Simulation summary

DFT-LDA predicts that the (110) surface of Nb2WMo (space group P4/mmm) (9.0 Å film) has a workfunction of 4.77 eV.

r²SCAN gives the (11-20) surface of GaAlAs2 (space group P-3m1) (9.4 Å film) (remark: doubtful: the cell's symmetry or starting geometry may have kept it from a lower structure) a workfunction of 5.37 eV.

r²SCAN predicts that the Zr3Sn(001) surface (space group Cmcm, No. 63) (10.3 Å film) has a workfunction of 4.05 eV.

DFT-LDA gives a 2D slab of HfSTe (space group P2/m, No. 10) (2 layers) a workfunction of 5.26 eV.

GGA-PBEsol gives the Zr4TiZn5(110) surface (space group P4/mmm, No. 123) (9.2 Å film) a workfunction of 4.11 eV.

DFT-LDA predicts that the CaAg2Ga(10-10) surface (space group R-3m, No. 166) (7.8 Å film) has a workfunction of 3.82 eV.

HSE predicts that a (110) film of YAlSi (about 7 Å thick (on the ordered crystal's own axes), with In for the outermost Al) has a workfunction of 3.96 eV.

r2SCAN+D3(BJ) gives the Ta2Ge(101) surface (space group I4/mcm, No. 140) (6.0 Å film) a workfunction of 3.96 eV.

GGA-PBEsol gives the PdZn5(10-10) surface (space group P-62m, No. 189) (12.2 Å film) a workfunction of 4.05 eV.

SG4 predicts that the Sc2ZnAl3(10-10) surface (space group P63/mmc, No. 194) (9.2 Å film) has a workfunction of 3.58 eV.

HLE16 predicts that the (110) surface of CsRbAuP (space group Ama2) (12.2 Å film) has a workfunction of 2.03 eV.

HSE gives a (100)-oriented film of BaRhPdSb2 (about 9 Å thick (on the ordered crystal's own axes), with Ir for the outermost Rh) a workfunction of 3.93 eV.

DFT-LDA gives the Ag3Cu2Al2(11-20) surface (space group R3m, No. 160) (5.6 Å film) a workfunction of 4.36 eV.

GGA-PBEsol predicts that the (010) surface of Hf6C5O (space group C2/m) (14.6 Å film) has a workfunction of 3.84 eV.

HSE gives the PtAu3In2(100) surface (space group C2/m, No. 12) (12.7 Å film) a workfunction of 4.48 eV.

HSE12 predicts that the CoCuSnBi(11-20) surface (space group P3m1, No. 156) (6.1 Å film) has a workfunction of 4.34 eV.

r²SCAN predicts that the CaGaAl2(001) surface (space group Pnma, No. 62) (16.9 Å film) has a workfunction of 3.76 eV.

mBEEF predicts that the CaMgAu2(11-20) surface (space group R-3m, No. 166) (4.7 Å film) has a workfunction of 3.11 eV.

DFT-LDA gives tellurium substituting for phosphorus (Te_P) in a sheet of RhPCl2 (1 in 9) (remark: doubtful) a workfunction of 5.91 eV.

r2SCAN+rVV10 gives the Sr2MnO3Cl(100) surface (space group P4/nmm, No. 129) (9.6 Å film) a workfunction of 3.44 eV.

HSE predicts that the (100) surface of MgZnGa (space group C2/m) (11.3 Å film) has a workfunction of 3.77 eV.

r²SCAN gives the FeNiZn2(110) surface (space group P4/mmm, No. 123) (3.7 Å film) a workfunction of 4.40 eV.

GGA-PBEsol predicts that the Ca8Rh(111) surface (space group Fm-3m, No. 225) (19.1 Å film) has a workfunction of 2.81 eV.

HSE predicts that a (010) film of Ca2Ga3Al (about 9 Å thick (on the ordered crystal's own axes), with Ge for the outermost Al) has a workfunction of 3.74 eV.

HSEsol predicts that a (110)-oriented film of Mg3RhCu2 (about 9 Å thick, with Zn for the outermost Mg) has a workfunction of 4.42 eV.

vdW-DF3-opt2 gives the Nb3MoCN2(100) surface (space group Immm, No. 71) (10.9 Å film) a workfunction of 3.80 eV.

SG4 gives the TaNiB(001) surface (space group Cmcm, No. 63) (6.1 Å film) a workfunction of 4.32 eV.

r2SCAN+rVV10 predicts that the CaNiSi2(11-20) surface (space group P63/mmc, No. 194) (5.8 Å film) has a workfunction of 3.88 eV.

r2SCAN+D3(BJ)-ATM predicts that the NbRu5Al4(101) surface (space group P4/mmm, No. 123) (8.9 Å film) has a workfunction of 4.02 eV.

optB88-vdW gives a (10-10)-oriented film of Zr3CoNi2Al3 (about 12 Å thick (on the ordered crystal's own axes), with Pt for the outermost Ni) a workfunction of 3.56 eV.

GGA-PBEsol predicts that the Ti3CuGa3(100) surface (space group C2/m, No. 12) (9.8 Å film) has a workfunction of 3.91 eV.

r²SCAN predicts that the (100) surface of CeZn2Al2 (space group I4/mmm) (4.2 Å film) (remark: doubtful) has a workfunction of 3.95 eV.